Calculated properties

Crystal  System  Functional  l_av(Li), domain interior [Å]  l_av(Nb), domain interior [Å]  avg. Li bond length, DW region [Å]  avg. Nb bond length, DW region [Å]  Mean Li bond length at the transition state for domain-wall motion [Å]  Mean Nb bond length at the transition state for domain-wall motion [Å]
R3c LiNbO3 with a 180° domain wall on (10-10)  X DW, -3% biaxial strain ⊥ P_s  r2SCAN+rVV10  2.073  1.995  2.087  1.983  2.071  1.982